unsupported 6-cation-layer (001) slab cleaved from ferroelectric o-HfO2 (Pca21), polar axis c, 1×2 cell, with 2 × (OH⁻ added on the positive face and H⁺ added on the negative face), doped with 1 N for O and 1 F for O per 52 Å² cell, dopants in the outermost cation layer at the polarization's positive face; r2SCAN+rVV10 (remark: not checked against measurements; includes a lasting rearrangement of the host); mean number of cations bound to F 2; average nearest-neighbor bond length of F 2.120 Å; average Bader charge of F -0.77 e; mean number of cations bound to NH2 2; mean bond length of NH2 2.25 Å; mean Bader charge of NH2 -0.60 e